Computed values

| Formula | Case | Theory | Remark | Saddle-point energy with respect to the gaseous reactant [eV] |
|---|---|---|---|---|
| the reaction N2H4* → NH2NH* + H* on Mo(110) precovered with 12.5 CO per nm² | 1.12 nm² cell | r²SCAN+rVV10//rev-vdW-DF2 | the same calculation in rev-vdW-DF2 missed its lab check on clean surfaces' barriers; any barrier to entering the layer is left out | -0.79 |